amorphous SiO2 with 4.1 OH per nm², reaction O-H* + HfCp2Me2 → O-Hf(C5H5)2Me* + CH4 (HfCp2Me2 = bis(cyclopentadienyl)dimethylhafnium), 1.45 nm² cell; r2SCAN+rVV10 (remark: one patch of a glass that a learned potential made; the slab has a lower form); d(Hf–O) of the new bond in the product 2.06 Å
W(110) (clean surface), surface W atom (bonded to 10 W, and to C of the adsorbate; level with the adsorbate-free surface's top heavy atom) beside reacted SiMe2(NMe2)2 (split into C5H15N2Si (on W) and CH3 (on W)), 0.88 nm⁻² coverage; RPBE ΔSCF on r2SCAN+rVV10 geometries (remark: its lab check passed, but had no case like this; other products may be lower); binding energy E_b of the tungsten 4f7/2 level with respect to the Fermi energy after calibration to one experimental line 31.19 eV; binding energy offset of the tungsten 4f7/2 photoemission peak from the substrate's own peak -0.20 eV
amorphous HfO2 film surface with an areal OH density of 6.7/nm², reaction O-H* + Ru(tmm)(CO)3 → O-Ru(CO)3(tmm·H)* (Ru(tmm)(CO)3 = tricarbonyl(trimethylenemethane)ruthenium) at a full inhibitor layer of bis(dimethylamino)dimethylsilane (bound by SiMe2(NMe2)2 + H* → SiC4H12N* + C2H7N; 1.7 per nm²), 1.19 nm² periodic slab, gas held at 10 Pa; transition-state theory on HSE06-D3(BJ)//r2SCAN+rVV10 (remark: not checked against measurements; one patch of a glass that a learned potential made; with estimated vibrations); log10 of the rate constant from the adsorbed state in s⁻¹ at 250 °C -9.3
CH3C(C)C(CH3)CO(ads) → CH2C(C)C(CH3)CO(ads) + H(ads) on the Ru(10-15) surface; harmonic transition-state theory on rev-vdW-DF2 (remark: this method missed its lab check on barriers); log10 k_f(200 °C) in s⁻¹ 12.4; log10 k_f(300 °C) in s⁻¹ 12.4; log10 k_f(400 °C) in s⁻¹ 12.4; log10 of the backward rate constant in site⁻¹ s⁻¹ at 300 °C and unit coverages 7.0
Ga2O3 [C2/m], β-Ga2O3 structure, b < c < a, β = 104°, (100)[010] shear, other stress components relaxed; GGA-PBEsol (remark: past the first instability in r2SCAN); true shear stress τ at γ = 15.8% 13.8 GPa; true shear stress τ at γ = 16.6% 14.1 GPa
substitutional N at the O site in a-InGaZnO with In:Ga:Zn = 5:1:3, parent site O, CN = 4: Zn 2.10 Å, In 2.10 Å, In 2.12 Å, In 2.33 Å, Fermi level: CBM, references: ½N2, ½O2; DD-PBE0 (remark: a learned potential made the glass; not checked against measurements, and a related check on crystals missed; a single hole may be bound too weakly; one site in one model); ΔE_f (charge 0) 5.06 eV
am-InGaZnO4, O atom (bonded to 1 Ga and 2 Zn; 3.26 Å from the defect) at an O vacancy (charge +2; the missing O was bonded to 1 Ga and 2 Zn; nearest metals Zn at 1.9 Å, Ga at 2.1 Å, Zn at 2.6 Å, Zn at 2.8 Å and Zn at 3.3 Å); HSE06 on r2SCAN geometries (remark: such values missed their lab check; a learned potential made the glass); nuclear quadrupole coupling constant C_Q of ¹⁷O 4.78 MHz
reaction Ni(CH2CHCH)(Cp)* → Ni(Cp)* + CH2CHCH* on Al/Ni-terminated NiAl(110); r2SCAN+rVV10//rev-vdW-DF2 (remark: the same calculation in rev-vdW-DF2 missed its lab check); activation barrier relative to the adsorbed reactant 0.13 eV